Simulation summary

Calculations on a free-standing (011) film of 8 cation layers cut from polar orthorhombic (Pca21) HfO2 (polar axis c, with 1 × (O replaced by 2 Cl) on each face per 37 Å² cell) with one-shot HSE06 on r2SCAN+rVV10 orbitals and geometries (remark: this method missed its lab check; it may have no barrier to the lower form; only metastable; the k-mesh can miss a band edge) yield a bulk-referenced IP on the positive side of the polarization of 8.80 eV and an E_vac − E_VBM(bulk) at the negative polar surface of 10.19 eV. Calculations on the band of the bend of SiH bonded to three Si (6 modes per cell) at the reacting site before the step SiH2Cl* → SiH* + HCl(g) (at two bonded surface atoms (Si-SiH2Cl and Si-H)) on (110)-oriented silicon with hydrogen surface termination outside the reaction site (cell area 1.3 nm²) with rev-vdW-DF2 (remark: not checked against measurements) yield an IR intensity per cell with the field normal to the surface of 3.3 km/mol. With transition-state theory on optB88-vdW//r2SCAN+rVV10, we obtain for the reaction O-[C3H9Si]* + ZrCl4 → O-ZrCl3* + [C3H9Si]Cl at a full inhibitor layer of (dimethylamino)trimethylsilane (bound by SiMe3(NMe2) + H* → SiC3H9* + C2H7N; 2.8 per nm²), less one molecule per cell, on amorphous SiO2 with 4.1 OH per nm² (1.45 nm² cell, gas at 10 Pa) (remark: not checked against measurements; one patch of a glass that a learned potential made; the slab has a lower form; with estimated vibrations) a log10(r_net / s⁻¹) per site at 150 °C, competing reactions neglected of -8.5, a log10(r_net / s⁻¹) per site at 250 °C, competing reactions neglected of -6.9 and a log10(r_net / s⁻¹) per site at 350 °C, competing reactions neglected of -5.8. Calculations on an O atom (bonded to 2 In and 1 Zn; to 3 In and 1 Zn without the defect; 1.60 Å from the defect) at interstitial H (charge +1; as a hydroxyl; nearest metals In at 2.3 Å, Zn at 2.5 Å, In at 2.6 Å, In at 2.6 Å and In at 2.9 Å) in amorphous In-Zn-O with In:Zn = 1:1 with r²SCAN (remark: such values missed their lab check; a learned potential made the glass) yield an electric quadrupole coupling constant C_Q of the O-17 nucleus of -3.66 MHz and an asymmetry ηQ of the quadrupole coupling tensor of 0.63.